DFT results

Formula	Symmetry	Functional	Bulk modulus B_0 [GPa]
AuInTe2	Ibam	r²SCAN+rVV10	23
ZrNb3	Fm-3m	PBE	144
Ca3Mg2Si2B12	I4/mmm	r2SCAN	116
PrFe2Si2	I4/mmm	r2SCAN	117
inverse perovskite Ca3TlN	-	r2SCAN	53
tetragonal Pr2MoO6	I41/acd	r2SCAN	110
RbAl(SO4)2	P-3	r²SCAN+rVV10	37
DyPd2Ga	P63/mmc	PBE	107